DFT results

At the GFN1-xTB (tight binding) level, SnSi7C8 in Pm shows a lowest optical phonon frequency at Γ (imaginary shown as negative) of 106.4 cm^-1.

According to MACE-MPA-0+D3(BJ) (machine-learned potential), Hf2ZrSSe5 in P3m1 (+1.6% biaxial strain in the (0001) plane) has a lowest optical phonon frequency at Γ (imaginary shown as negative) of 16.80 cm^-1.

At the PET-OMat-S (machine-learned potential) level, Ni2CuIn in Amm2 shows a lowest optical phonon frequency at Γ (imaginary shown as negative) of 71.60 cm^-1.

According to SevenNet-l3i5 (machine-learned potential), Sr2TiNbO6 in P4/mmm has a lowest optical phonon frequency at Γ (imaginary shown as negative) of -71.83 cm^-1.

At the MACE-MPA-0 (machine-learned potential) level, Fe2CoPd in Pmmm shows a lowest optical phonon frequency at Γ (imaginary shown as negative) of 131.6 cm^-1.

At the PET-OMat-S (machine-learned potential) level, Mg2CdZn3O6 in R3 (+2.4% uniaxial strain along [0001], other dimensions held) shows a lowest optical phonon frequency at Γ (imaginary shown as negative) of 85.35 cm^-1.

At the PET-OMat-S (machine-learned potential) level, SnSi6C7 in I-4m2 shows a lowest optical phonon frequency at Γ (imaginary shown as negative) of 115.2 cm^-1.

At the PET-OMAD-S (machine-learned potential) level, W2ZrN3 in P3m1 shows a lowest optical phonon frequency at Γ (imaginary shown as negative) of 10.68 cm^-1.

At the SevenNet-0+D3(BJ) (machine-learned potential) level, BaAl2ZrO6 in R32 shows a lowest optical phonon frequency at Γ (imaginary shown as negative) of -230.7 cm^-1.

At the DFT-LDA level, osbornite (TiN) (-0.75% biaxial strain in the (001) plane) shows a lowest optical phonon frequency at Γ (imaginary shown as negative) of 545.2 cm^-1.

According to DFT (PBE), MgSiN2 in R3m (+3% biaxial strain in the (0001) plane, other dimensions held) has a lowest optical phonon frequency at Γ (imaginary shown as negative) of 212.4 cm^-1.

According to PET-OMAD-S (machine-learned potential), Li2HgGa2As in P3m1 has a lowest optical phonon frequency at Γ (imaginary shown as negative) of 56.80 cm^-1.

At the DFT (PBE) level, ordered HgTe0.5S0.5 in P-4m2 (on the lattice of Cd2TeS) shows a lowest optical phonon frequency at Γ (imaginary shown as negative) of 16.95 cm^-1.

At the r2SCAN meta-GGA level, NaCd2 in Fd-3m shows a lowest optical phonon frequency at Γ (imaginary shown as negative) of 50.97 cm^-1.

According to DFT (PBEsol), Al2NbRu3 in P4/mmm has a lowest optical phonon frequency at Γ (imaginary shown as negative) of 100.4 cm^-1.

At the PET-OMAD-S+D3(BJ) (machine-learned potential) level, Y2Sc4AlN7 in I4mm shows a lowest optical phonon frequency at Γ (imaginary shown as negative) of -205.7 cm^-1.

At the SevenNet-l3i5 (machine-learned potential) level, B1 AlN (+2% uniaxial strain along [111]) shows a lowest optical phonon frequency at Γ (imaginary shown as negative) of 360.1 cm^-1.

According to MACE-MPA-0 (machine-learned potential), LaEuO3 in P3m1 has a lowest optical phonon frequency at Γ (imaginary shown as negative) of 86.71 cm^-1.

At the PET-OMat-S (machine-learned potential) level, HfWO5 in Pmm2 shows a lowest optical phonon frequency at Γ (imaginary shown as negative) of -138.2 cm^-1.

According to SevenNet-l3i5+D3(BJ) (machine-learned potential), Sr2ScNbO6 in P4/mmm has a lowest optical phonon frequency at Γ (imaginary shown as negative) of -159.0 cm^-1.

At the DFT (PBE) level, ordered Ge0.25Si0.75O2 in Cmmm (+3% biaxial strain in the (010) plane, other dimensions held) shows a lowest optical phonon frequency at Γ (imaginary shown as negative) of 221.5 cm^-1.

At the MACE-MPA-0 (machine-learned potential) level, Ti2NbN3 in Immm shows a lowest optical phonon frequency at Γ (imaginary shown as negative) of 109.2 cm^-1.

According to DFT (PBE), TaHfN in P4/nmm has a lowest optical phonon frequency at Γ (imaginary shown as negative) of 80.28 cm^-1.

At the DFT (PBE) level, LaYO3 in P3m1 shows a lowest optical phonon frequency at Γ (imaginary shown as negative) of 112.7 cm^-1, a mean electronic dielectric constant ε_∞ of 4.607, a long-wavelength index of refraction (isotropic average) of 2.147 and a birefringence Δn (n_e − n_o) of -0.049.